Computed values

crystal	system	functional	remark	Ru 3d5/2 CLS relative to the substrate component [eV]	Ru 3d5/2 CLS in the initial-state approximation, relative to the substrate peak [eV]	final-state component of the Ru 3d5/2 CLS (referenced to the substrate line) [eV]
bare RuAl(110)	surface Ru atom (bonded to 6 Al and 4 Ru, and to 2 Cl of the adsorbate; 0.2 Å above the adsorbate-free surface's top heavy atom) beside reacted GeCl4 (split into ClGe (on Ru) and 3 × Cl (on Al and Ru)), coverage 1.00 per nm²	r2SCAN ΔSCF on r2SCAN+rVV10 geometries	its lab check passed, but had no case like this; other products may be lower	0.25	0.45	-0.20